crystal & space group & case & method & remark & result \\
\hline
ordered Hf$_{0.5}$Zr$_{0.5}$O$_2$ & Pc, monoclinic & Rh$_{Hf}$, polar orthorhombic phase, Hf and Zr in alternate (001) planes, charge 0, spin 1/2, about C1 symmetry, nucleus: Zr with 7 O at 2.08 to 2.30 Å, 3.65 Å from the atom with the most spin & DD-PBE0 on HSE06 geometries & hardly checked against measurements for such a metal; the isotropic part lacks core polarization & ⁹¹Zr anisotropic hyperfine coupling constant b (A∥ = a + 2b) -1.60 MHz \\
amorphous In-Ga-Zn oxide (In:Ga:Zn = 1:4:1) & - & O atom (bonded to 2 In and 1 Ga; 3.13 Å from the defect) at an O vacancy holding two H (charge 0; as two H on metals; the missing O was bonded to 3 Ga; nearest metals Ga at 2.1 Å, Ga at 2.3 Å, Ga at 2.9 Å, Zn at 3.0 Å and Ga at 3.2 Å) & r2SCAN & not checked against measurements; a learned potential made the glass; includes a lasting rearrangement of the glass; with the core hole its sign may differ & O 1s binding energy shift without final-state effects, relative to the O average in the defect-free film 0.07 eV; initial-state contribution to the O 1s binding energy shift, referenced to the same atom with no defect present 0.38 eV \\
monoclinic HfO$_2$ & - & (Mg$_{Hf}$ + Sc$_{Hf}$) complex, charge 0, spin 1/2, about C1 symmetry, nucleus: O with 1 O at 1.33 Å, 1 Sc at 2.28 Å, 1 Hf at 2.30 Å and 1 Mg at 2.44 Å, with the most spin & r²SCAN on HSE06 geometries & - & spin-up minus spin-down electron count in the atom's Voronoi cell 0.397 electrons \\
intermediate of the gas-phase reaction Ru(C2H5)Cp(CO)2 + Si(OH)3(Si(OH)3) → Ru(Si(OH)3)(C2H5)(CO)2 + Si(OH)3(cyclo[CHCHCHCHCH]) & - & singlet, whose only reacting bonds are the old Ru-C and the new Ru-Si; second reactant: a molecular model of an oxygen vacancy, which is an Si-Si bond; surface modeled: silica & ωB97X-D3(BJ) & - & relative entropy at 298 K and 1 bar (vs. separated reactants) -218.5 J/(mol K); d(Ru–Si) of the additional bond between the reactants 2.35 angstrom; Mayer bond order of the additional Ru–Si bond between the two reactants 0.86; d(C–Si) of the additional bond between the reactants 2.54 angstrom; Mayer bond order of the additional C–Si bond between the two reactants 0.18; sum of Hirshfeld charges on the atoms of the first reactant 0.21 e \\
Pt monomer on Nb(110) & - & - & r²SCAN+rVV10 & - & nearest-neighbour distance to Nb at the preferred adsorption site 2.54 angstrom; vertical distance above the outermost atom of the clean surface, at the minimum-energy site 1.89 angstrom; Bader charge at the lowest-energy site -1.02 e; adatom local spin magnetic moment, magnitude, by Hirshfeld analysis at the energetically most favourable site 0.00 μB \\
GaP (F-43m) with Cd on 3.12% of the Ga sites (7.7×10²⁰ cm⁻³) & - & periodic array of neutral dopants, at the undoped r2SCAN lattice, no spin-orbit coupling & LAK on r²SCAN geometries & not checked against measurements & conduction band energy at the L point with respect to the CBM in the pristine host 0.230 eV; doping-induced change in the conduction valley offset E$_L$ − E$_c$ -0.016 eV; energy of the Γ valley above the CBM (undoped) 0.665 eV; change in Γ-valley energy upon doping, measured from the conduction band edge 0.023 eV \\
ZrO$_2$($\bar{1}$11) (monoclinic, hydroxylated, bridging OH at 4.5 nm⁻²) & - & surface Zr atom (bonded to 6 O, and to F of the adsorbate; 1.2 Å below the adsorbate-free surface's top heavy atom) beside reacted CF2 (split into CHFO (with OH from the slab, on Zr) and F (on Zr)), coverage 0.75 per nm² & HSE06 ΔSCF on r²SCAN+rVV10 geometries & its lab check passed, but had no case like this; other products may be lower; less sure for a transition metal in a compound & E$_B$(Zr 3d5/2) − E$_B$(substrate Zr 3d5/2) 0.29 eV \\
a single Mn adatom at an A step (with a square microfacet) of Ni(111) & - & - & r²SCAN+rVV10 & this method missed its lab check on barriers & activation energy for adatom hopping on the upper terrace 0.042 eV; activation energy for adatom hopping along the foot of the step 0.234 eV; activation energy for hopping down over the step edge, starting at the upper edge 0.453 eV; excess energy of the hop-down transition state over the terrace-hop transition state 0.612 eV; descent saddle-point energy for the exchange mechanism, relative to the upper-edge adsorption site 0.510 eV; ΔE$_{ES}$ for the exchange mechanism, E$_{TS}$(descent) − E$_{TS}$(terrace) 0.669 eV \\
Au & Fm$\bar{3}$m, cubic & isolated 1.19 nm thick (111) slab, 5 atomic layers, with 6.8 Cl atoms/nm² adsorbed in an ordered layer on the top face, 300 K, current along [1-21] & r2SCAN & not checked against measurements; the adsorbed atoms are so close that they probably repel and overlap & conductance per unit width in the ballistic limit (Fermi energy shifted by -0.2 eV) 11.0 G₀/nm; conductance per unit width in the ballistic limit (Fermi energy shifted by -0.1 eV) 11.4 G₀/nm; conductance per unit width in the ballistic limit (Fermi energy shifted by +0.1 eV) 11.2 G₀/nm; conductance per unit width in the ballistic limit (Fermi energy shifted by +0.2 eV) 10.8 G₀/nm \\
sapphire (Al$_2$O$_3$) & - & (C$_{Al}$ + Zn$_{Al}$) complex, charge +2, spin 1, about C1 symmetry, nucleus: Al with 6 O at 1.79 to 2.00 Å, 3.32 Å from the atom with the most spin & DD-PBE0 on HSE06 geometries & - & quadrupole coupling constant C$_Q$(²⁷Al) -4.50 MHz; spin-up minus spin-down electron count in the atom's Voronoi cell -0.009 electrons \\
Si–O cleavage reaction Si(CH$_3$)$_2$(OH)–OSiH$_3$ + HF + H$_3$PO$_4$ in water (cluster model of low-k OSG) & - & 3 further explicit waters, etchant at 1 mol/L, its parts already together, an alternative to the lowest path found, associative path & LC-ωPBE-D3(BJ)/SMD//B3LYP-D4 & this method missed its lab check & free energy of activation ΔG$_{act}$ (25 °C, max. rise from reactants or any prior minimum) 79.0 kJ mol⁻¹ \\
ZrSSe (S-Zr-Se from the bottom) on SnS$_2$ bilayer with the SnS$_2$ layer on AbC and the ZrSSe layer on BcA sites & - & sites lettered from the bottom, anions in capitals, strained to a common lattice & optB86b-vdW & not checked against measurements; sensitive to the choice of valence shells & relative energy with respect to AbC AbC stacking 19.75 meV per unit cell; d$_{int}$ (distance between the layers' facing atomic planes) 3.035 angstrom \\
interstitial Co in amorphous LaAlO$_3$ & - & charge 0, mean over cells' lowest sites & r²SCAN+rVV10 on r²SCAN geometries & not checked against measurements; a learned potential made the glass & dissolution energy relative to bulk Co 2.28 eV; solution energy relative to a free Co atom -2.62 eV \\
bixbyite In2O3 & Ia-3 & Rh on In's site, charge +2, spin 1, on the In site with 6 O at a mean 2.18 Å, about Ci symmetry, nucleus: In with 6 O at 2.10 to 2.39 Å, 3.37 Å from the atom with the most spin, mean of 2 alike & HSE06 & the isotropic part lacks core polarization & ¹¹⁵In isotropic hyperfine constant -3.67 MHz; ¹¹⁵In dipolar hyperfine coupling T (A∥ = A$_{iso}$ + 2T) 3.22 MHz \\
substrate-free ultrathin film of anatase-type TiO$_2$ (parent space group I41/amd, (101) orientation, 6 cation layers) & - & 2×1 cell, bare, doped with 2 Dy for Ti and 1 O vacancy per 39 Å² cell, dopants in the second cation layer & r²SCAN+rVV10 & this method missed its lab check & Dy dopant segregation energy referenced to the mid-film position, negative for favorable segregation -0.207 eV per Dy \\
amorphous Ga-Zn-O with Ga:Zn = 5:1 & - & O atom (bonded to 3 Ga; 3.60 Å from the defect) at interstitial H (charge -1; as a hydroxyl; nearest metals Ga at 2.3 Å, Ga at 2.4 Å, Ga at 2.6 Å, Ga at 2.7 Å and Zn at 3.1 Å) & r2SCAN & not checked against measurements; a learned potential made the glass; metals trap two of the electrons; without the cell's charged background, about 0.2 eV higher per unit of positive charge; with the core hole its sign may differ & O 1s binding energy shift without final-state effects, relative to the O average in the defect-free film 0.45 eV; initial-state contribution to the O 1s binding energy shift, referenced to the same atom with no defect present -0.02 eV \\